First-principles data

Formula, System, Method, Remark, Thermodynamic threshold energy at 0 K [eV]
gas-phase dissociative ionization e⁻ + BMe(NH2)2 → B(NH2)2 + CH3⁺ + 2 e⁻, -, r²SCAN-D4//ωB97X-D3(BJ), not checked against measurements, 14.26
Rh(NH2)2⁺ + NH2 + 2e⁻ channel in electron ionization of gas-phase Rh(NH2)3, -, PBE0-D3(BJ)//ωB97X-D3(BJ), not checked against measurements; a ground state's spin is unsure, 10.48
gas-phase dissociative ionization e⁻ + NMe2Pr → (CH3)2NCHCH2CH3 + H⁺ + 2 e⁻, "parent molecule: N,N-dimethylpropylamine", r²SCAN-D4//ωB97X-D3(BJ), -, 17.27
the gas-phase dissociative electron attachment e⁻ + WH2F → WHF + H⁻, -, CCSD(T)//ωB97X-D3(BJ), not checked against measurements, 2.29
the gas-phase ion-pair formation e⁻ + P(OH)3 → P(OH)2⁺ + OH⁻ + e⁻, -, CCSD(T)//ωB97X-D3(BJ), not checked against measurements, 9.85
the gas-phase dissociative ionization e⁻ + GaMe(NHtBu) → Ga(NHtBu) + CH3⁺ + 2 e⁻, -, ωB97M-V//ωB97X-D3(BJ), not checked against measurements, 10.81
gas-phase ion-pair formation e⁻ + IrCp(CO) → IrCp⁻ + CO⁺ + e⁻, -, B2GP-PLYP-D3(BJ)//ωB97X-D3(BJ), not checked against measurements; a ground state's spin is unsure, 15.98
gas-phase dissociative electron attachment e⁻ + Et2S → CH3CH2SCH2⁻ + CH3, parent molecule: diethyl sulfide, CCSD(T)//ωB97X-D3(BJ), not checked against measurements, 2.83
GeH2I + I⁻ channel of DEA to gaseous GeH2I2, -, CCSD(T)//ωB97X-D3(BJ), not checked against measurements, -0.27
gas-phase dissociative ionization e⁻ + nPrNH2 → NH2CH2CH2⁺ (rearranged) + CH3 + 2 e⁻, parent molecule: propylamine, r²SCAN-D4//ωB97X-D3(BJ), -, 8.76
gas-phase dissociative electron attachment e⁻ + Ti(OEt)4 → Ti(OEt)3⁻ + OEt, -, r²SCAN-D4//ωB97X-D3(BJ), not checked against measurements; a structure keeps a stray imaginary mode, 4.05
electron-impact fragmentation of Mn(OH)(CO)3 gas into the anion Mn(OH)(CO)2⁻ and the cation CO⁺, -, ωB97M-V//ωB97X-D3(BJ), not checked against measurements; the double hybrid and the other functionals disagree; a ground state's spin is unsure; spin-contaminated, 13.91
gas-phase ion-pair formation e⁻ + InH2(hmds) → InH(hmds)⁺ + H⁻ + e⁻, hmds: bis(trimethylsilyl)amido, B2GP-PLYP-D3(BJ)//ωB97X-D3(BJ), not checked against measurements, 8.23
appearance of O⁺ from gaseous Ti(O)H2 under electron impact (co-products: TiH2 + 2 e⁻), -, CCSD(T)//ωB97X-D3(BJ), not checked against measurements; some of this molecule's thresholds have a large triples correction, 20.80
the gas-phase dissociative electron attachment e⁻ + ScCl2(OiPr) → ScCl(OiPr) + Cl⁻, -, ωB97M-V//ωB97X-D3(BJ), not checked against measurements, 1.65
reaction RhH(OAc)2(g) + e⁻ → RhH(OAc)⁺(g) + OAc⁻(g) + e⁻, -, PBE0-D3(BJ)//ωB97X-D3(BJ), not checked against measurements, 8.80